Calculated properties

* CuHg12Cd11O24 (space group C2/m): r²SCAN formation energy -0.82 eV per atom
* NaSr5Ge5N2 (space group Pmmn): r²SCAN formation energy -0.68 eV per atom
* LaPt2Al3 (space group P6/mmm, #191): r²SCAN formation energy -1.05 eV per atom
* CaGa2O4 (space group Pna2_1, #33): HSE formation energy -2.32 eV per atom
* SnGe3O8 (space group P3221): r²SCAN formation energy -1.69 eV per atom
* Zn16O15Se (space group Cm): B3LYP formation energy -1.58 eV per atom
* KCo2Se3 (space group P21/m): r²SCAN formation energy -0.58 eV per atom
* AgZnGaSe3 (space group C222, #21): r²SCAN+rVV10 formation energy -0.59 eV per atom
* OsZn16Sn15Sb16P16 (space group P1, #1): r²SCAN+rVV10 formation energy -0.12 eV per atom
* samarium gallium garnet (Sm3Ga5O12): r²SCAN formation energy -2.79 eV per atom
* ErRh4Ge6 (space group I-42m, #121): r²SCAN formation energy -0.60 eV per atom
* Ca5Sb2Te2 (space group Cmce): r²SCAN formation energy -1.51 eV per atom